According to r²SCAN+rVV10, a surface Si atom (bonded to 3 Si, and to N of the adsorbate; 0.3 Å below the adsorbate-free surface's top heavy atom) beside the adsorbed product of the step HfCp(NMe2)3 → Hf(C5H5)(NMe2)2* + NMe2* on clean Si(100)-p(2×2) surface with asymmetric dimers (coverage 0.85 per nm²) (remark: the product may have lower forms) has a lower end of the Si–Si bond-length range of 2.38 Å, a length of the longest silicon–silicon bond of 2.40 Å and a Si(surface)-N(adsorbate) bond distance of 1.87 Å.